| Crystal | Symmetry | System | Method | Result |
|---|---|---|---|---|
| Sn$_3$In$_3$Au$_4$ | P2/c, no. 13 | - | N12 | DOS near E$_F$ (about ±0.4 eV) 0.403 states/eV per atom |
| Fr4ZnP2 | R-3m | on the lattice of Fr4CdP2 | HSE06 hybrid DFT | calculated E$_g$ (direct) 1.104 eV |